r2SCAN molecular dynamics run on Si3N4 (amorphous, with F and NH, rearranged), one impact of a neutral 25 eV Ne atom, incident along the normal, on a line that passes 1.77 Å from H 0.7 Å above the top and 1.30 Å from N at the top, slab at 0 K, depths below the host's highest atom, negative above it (remark: one trajectory, not a mean; a learned potential made the glass) finished: r(projectile–nearest atom) at t = 26.5 fs = 1.50 angstrom, r(projectile–nearest atom) at t = 36.4 fs = 2.09 angstrom, r(projectile–nearest atom) at t = 53.6 fs = 1.68 angstrom, r(projectile–nearest atom) at t = 70.6 fs = 1.98 angstrom, r(projectile–nearest atom) at t = 88.8 fs = 2.10 angstrom, r(projectile–nearest atom) at t = 106.4 fs = 2.97 angstrom
r2SCAN molecular dynamics run on initially clean Si(100)-p(2×2) buckled-dimer surface with Cl at a coverage of 10.2 × 10¹⁴ cm⁻², one impact of a neutral 15 eV Ar atom, incident along the normal, aimed at a point 0.1 Å from the highest Si atom, on a line that passes 1.85 Å from Cl 1.0 Å above the top and 0.10 Å from Si at the top, slab at 0 K, depths below the host's highest atom, negative above it (remark: one trajectory, not a mean) finished: r(projectile–nearest atom) at t = 70.7 fs = 2.70 angstrom, r(projectile–nearest atom) at t = 94.7 fs = 3.35 angstrom, r(projectile–nearest atom) at t = 118.7 fs = 4.28 angstrom
r2SCAN molecular dynamics run on bare Si0.5Ge0.5(100), with buckled dimers (p(2×2)), one impact of a neutral 50 eV Ar atom, incident along the normal, on a line that passes 0.80 Å from Ge at the top and 1.81 Å from Ge 1.5 Å below the top, slab at 0 K, depths below the host's highest atom, negative above it (remark: one trajectory, not a mean) finished: r(projectile–nearest atom) at t = 24.1 fs = 1.62 angstrom, r(projectile–nearest atom) at t = 30.4 fs = 2.42 angstrom, r(projectile–nearest atom) at t = 42.5 fs = 2.83 angstrom, r(projectile–nearest atom) at t = 75.5 fs = 2.38 angstrom, r(projectile–nearest atom) at t = 198.7 fs = 3.47 angstrom, r(projectile–nearest atom) at t = 276.7 fs = 3.96 angstrom
r2SCAN molecular dynamics run on a-SiO2 with 1.4 free OH/nm², one impact of a neutral 50 eV Ar atom, incident at 55° from the normal, on a line that passes 1.36 Å from O 3.6 Å below the top and 1.60 Å from O 4.2 Å below the top, slab at 0 K, depths below the host's highest atom, negative above it (remark: one trajectory, not a mean; a learned potential made the glass) finished: r(projectile–nearest atom) at t = 508.3 fs = 2.98 angstrom
r2SCAN molecular dynamics run on isolated h-BN monolayer, one impact of a neutral 35 eV Ar atom, incident along the normal, aimed at a point 0.1 Å from the highest B atom, on a line that passes 0.10 Å from B at the top and 1.38 Å from N at the top, slab at 0 K, depths below the host's highest atom, negative above it (remark: one trajectory, not a mean) finished: r(projectile–nearest atom) at t = 65.9 fs = 2.74 angstrom, r(projectile–nearest atom) at t = 107.3 fs = 2.61 angstrom, r(projectile–nearest atom) at t = 134.6 fs = 3.38 angstrom
r2SCAN molecular dynamics run on monolayer WSe2, one impact of a neutral 25 eV H atom, incident along the normal, on a line that passes 0.51 Å from Se at the top and 1.48 Å from W 1.7 Å below the top, slab at 0 K, depths below the host's highest atom, negative above it (remark: the pseudopotentials make the closest collision's repulsion too low; one trajectory, not a mean) finished: r(projectile–nearest atom) at t = 0.1 fs = 3.15 angstrom, r(projectile–nearest atom) at t = 1 fs = 2.53 angstrom, r(projectile–nearest atom) at t = 1.9 fs = 1.92 angstrom, r(projectile–nearest atom) at t = 2.9 fs = 1.32 angstrom, r(projectile–nearest atom) at t = 4.1 fs = 0.82 angstrom, r(projectile–nearest atom) at t = 5.2 fs = 1.29 angstrom